| crystal | case | theory | remark | result |
|---|---|---|---|---|
| reaction Al(CH3CH(CH2)CH3)3* → Al(CH3CH(CH2)CH3)2* + CH3CH(CH2)CH3* on Al/Ni-terminated NiAl(110) precovered with 2.4 Me-amd per nm² | 1.64 nm² cell, Me-amd: N,N'-dimethylacetamidinate | optB88-vdW//rev-vdW-DF2 | the same calculation in rev-vdW-DF2 missed its lab check on clean surfaces' barriers; it may split as it lands; the layer rearranges into a higher form than its reference, and a lower one may exist | intrinsic activation energy of the surface step, from the adsorbed reactant 0.88 eV |
| the reaction CH3C(CH2)NH2* → CH2C(CH2)NH2* + H* on Ni/Si-terminated NiSi(010) (axes b < a < c) | - | RPBE//rev-vdW-DF2 | a much lower path may exist | intrinsic activation energy of the surface step, from the adsorbed reactant 1.38 eV; TS energy vs. gas-phase reactant 0.17 eV |